DFT results

Within r2SCAN, Ba3Sc on amorphous HfO2 (remark: a learned potential made the glass; this method failed a lab check: effective work function on HfO₂) is found to have an effective work function of 3.259 eV.
Within r²SCAN+rVV10, copper aluminum oxide (01-12) [R-3m] grown on InGaP2(100) [P-4m2] [zincblende (110)] is found to have a work of separation per unit area of 0.55 J/m², a shortest interatomic distance across the interface of 2.31 Å and an interfacial dipole energy of -0.28 eV.
largely disordered CrHf on amorphous Al2O3 with 4.5 O/nm² between them was studied in r2SCAN (remark: a learned potential made the glass; this method failed its lab check), where its effective work function equals 3.428 eV.
Within a dielectric-dependent hybrid + spin-orbit coupling, potassium tantalate/calcium hafnate, strained to CaHfO3 (001) is found to have an Ev(first layer) - Ev(second layer) of 0.258 eV, a calculated band gap Eg of the first layer of 3.776 eV and a calculated band gap Eg of the second layer of 6.698 eV.
Within r²SCAN with HSE06 band edges, a crystalline Mo3Pb gate on a-HfO2, with 4.5 interfacial O atoms per nm² (remark: a learned potential made the glass; doubtful) is found to have a φBp of 3.606 eV.
the zirconium disilicide–AlGaAs2(110) interface was studied in r2SCAN, where its interface energy per unit area equals 0.82 J/m².
Within r2SCAN, interfacial phosphorus impurity on silicon lattice sites, TiN(111) on Si(111) (sheet concentration of 1.95×10¹⁴ atoms/cm²) (remark: an idealized interface; this method failed its lab check) is found to have an electron SBH of 0.08 eV and a Schottky barrier height for holes of 0.70 eV.
Within r²SCAN+rVV10, Fm-3m HfO2(111) on Fm-3m CaSe(100) is found to have a work of separation per unit area of 0.69 J/m², a shortest interatomic distance across the interface of 2.25 Å and an interfacial dipole energy of 0.38 eV.
Within r²SCAN+rVV10, TaRu(111) [P4/mmm] grown on neodymium hexaboride (111) [Pm-3m] is found to have a work of separation per unit area of 3.27 J/m², a shortest interatomic distance across the interface of 2.12 Å and a V_CPD of 0.56 eV.
diplatinum silicide (100) [I4/mmm] grown on BiCuS2(001) [Pnma] was studied in r²SCAN+rVV10, where its shortest interatomic distance across the interface equals 2.44 Å and its interfacial dipole energy equals 0.18 eV.
Within r²SCAN+rVV10 with HSE06 band edges, Ia-3 Sc2O3(100) on Pnma Sr3GeO(010) is found to have an Ev(film) - Ev(substrate) of -4.74 eV and an Ec(film) - Ec(substrate) of 0.29 eV.
Within r²SCAN+rVV10 with dielectric-dependent hybrid r²SCAN band edges, a zinc silicon arsenide (101) [I-42d]/copper gallium diselenide (101) [I-42d] stack, fit 2 (remark: this method missed its lab check) is found to have an Ev(film) - Ev(substrate) of 0.46 eV and an Ec(film) - Ec(substrate) of 0.91 eV.
an alumina(100) [C2/m]/tungsten diselenide (0001) [P6_3/mmc] stack was studied in r²SCAN+rVV10 with HSE06 band edges, where its Ev(film) - Ev(substrate) equals -2.72 eV and its Ec(film) - Ec(substrate) equals 2.51 eV.
TiN(001) on ZnF2(110) (rutile structure) was studied in r²SCAN+rVV10 with HSE06 band edges, where its φBn equals 0.25 eV.
Within r²SCAN+rVV10 with HSE06 band edges, C2/c LiTa3O8(110) on Cmc21 K2Se3(100) is found to have an Ev(film) - Ev(substrate) of -2.83 eV and an Ec(film) - Ec(substrate) of 0.59 eV.
Within r²SCAN with HSE06 band edges, the ZrW2–zinc oxide (10-10) interface (remark: this method failed its lab check) is found to have a φBn of -0.09 eV and a φBp of 2.59 eV.
the niobium digermanide–indium phosphide (110) interface was studied in r2SCAN, where its interface energy per unit area equals 0.98 J/m².
Within r2SCAN, the ScAu–diamond(110) interface is found to have an interface energy per unit area of 3.14 J/m².
the iridium oxide (101) [P4_2/mnm]/indium phosphide (110) [F-43m] interface was studied in r²SCAN+rVV10 with HSE06 band edges (remark: this method failed a lab check: a barrier's change between two metals on one substrate), where its φBn equals 0.44 eV and its φBp equals 0.94 eV.
antimony(0001) in contact with FeB-structured titanium monosilicide (110) was studied in r²SCAN+rVV10, where its interface separation energy equals 1.25 J/m², its work of adhesion (limited to the metal's work of cohesion) equals 0.60 J/m², its contact angle equals 0 deg and its separation between the metal and substrate slabs equals 1.42 Å.
Within r²SCAN+rVV10, silver subfluoride (10-10) [P-3m1] grown on tin sesquisulfide (001) [Pnma] (remark: this method failed a lab check: work of separation) is found to have a work of separation per unit area of 0.62 J/m².
the cobalt(111) [Fm-3m]/rubidium selenide (111) [Fm-3m] interface was studied in r²SCAN+rVV10 with HSE06 band edges (remark: this method failed a lab check: a barrier's change between two metals on one substrate), where its φBn equals 2.17 eV and its φBp equals 0.46 eV.
a Ta3Zr gate on a-HfSiO4 was studied in r2SCAN (remark: a learned potential made the glass), where its vacuum work function of the separated metal slab equals 3.435 eV and its work of separation with slabs frozen at the interface geometry equals 2.509 J/m².
I4/mmm Bi2O2Te(101) on Fm-3m CdF2(111) was studied in r²SCAN+rVV10 with HSE06 band edges, where its Ev(film) - Ev(substrate) equals 4.76 eV.
Within r²SCAN+rVV10 with HSE06 band edges, indium(101) in contact with scheelite-structured barium tungstate (001) is found to have a φBn of 1.86 eV.
Within r²SCAN with HSE06 band edges, LaC2 on SiGe(001) (remark: this method failed its lab check) is found to have a φBn of 0.42 eV and a φBp of 0.61 eV.
Within r²SCAN+rVV10 with HSE06 band edges, the palladium(100) [Fm-3m]/scandium oxide (110) [Ia-3] interface (remark: this method failed a lab check: a barrier's change between two metals on one substrate) is found to have a φBn of 2.90 eV and a φBp of 2.79 eV.
Within r²SCAN+rVV10, yttrium monosilicide (001) [Cmcm] grown on cobalt aluminate (110) [Fd-3m] (remark: this method failed a lab check: work of separation) is found to have a work of separation per unit area of 1.53 J/m².
tungsten mononitride (0001) [P-6m2] grown on HfMo2(111) [Fd-3m] was studied in r²SCAN+rVV10, where its work of separation per unit area equals 6.38 J/m², its shortest interatomic distance across the interface equals 2.51 Å and its V_CPD equals 0.50 eV.
germanium dioxide (101) [P4_2/mnm] grown on zinc metatitanate (0001) [R-3] was studied in r²SCAN+rVV10, where its work of separation per unit area equals 0.77 J/m², its shortest interatomic distance across the interface equals 2.08 Å and its interfacial dipole energy equals -0.63 eV.
Within r²SCAN+rVV10, two-layer Al2Si2O5(OH)4 (bulk space group 1) is found to have an interlayer gap between outermost atomic planes of 1.687 Å.
cobalt aluminide (110) in contact with rock salt-structured titanium nitride (110) was studied in r²SCAN+rVV10, where its interface separation energy equals 2.97 J/m², its work of adhesion (limited to the metal's work of cohesion) equals 2.97 J/m², its contact angle equals 84 deg and its separation between the metal and substrate slabs equals 1.94 Å.